* HfZrTi2O8 (P2): DFT (PBEsol) (remark: doubtful: it includes the strain energy of another functional's geometry) enthalpy of mixing ΔH_mix from the P2/c end members HfTiO4 and ZrTiO4 -0.071 meV/atom